First-principles data

According to HSE, N on O's site in monoclinic HfO2 (space group P21/c) (charge 0, spin 1/2, on the O site with 3 Hf at a mean 2.08 Å, about C1 symmetry, nucleus: O with 3 Hf at 2.04 to 2.14 Å, 2.8 Å from the atom with the most spin) (remark: this charge is never the stable one) has an isotropic ¹⁷O hyperfine coupling a of -8.57 MHz, an axial ¹⁷O hyperfine coupling b (A∥ = a + 2b) of -5.12 MHz, a quadrupole coupling eQVzz/h of ¹⁷O of -0.70 MHz, a field-gradient asymmetry η of 0.54, a net spin on the atom (in its Voronoi cell) of 0.030 electrons and a net s spin on the atom (in its PAW sphere) of 0.001 electrons.
According to r²SCAN on HSE06 geometries, the C–N complex (C_O–N_O) in alpha-quartz silicon(IV) oxide (space group P3_221) (charge 0, spin 1/2, about C1 symmetry, nucleus: O with 2 Si at 1.61 to 1.62 Å, 2.81 Å from the atom with the most spin) (remark: in a test radical the isotropic part was over 25% off the all-electron value) has an isotropic ¹⁷O hyperfine coupling a of -26.6 MHz and an axial ¹⁷O hyperfine coupling b (A∥ = a + 2b) of -2.82 MHz.
According to r²SCAN on HSE06 geometries, an Al vacancy (V_Al) in θ-aluminum(III) oxide (space group C2/m) (charge +2, spin 3/2, on the Al site with 4 O at a mean 1.77 Å, about C1 symmetry, nucleus: O with 2 Al at 1.90 Å, with the most spin) (remark: a lower, rearranged state exists; the state is in doubt; the ground state is unsure; in a test radical the isotropic part was over 25% off the all-electron value) has an isotropic ¹⁷O hyperfine coupling a of -33.6 MHz and an axial ¹⁷O hyperfine coupling b (A∥ = a + 2b) of -43.2 MHz.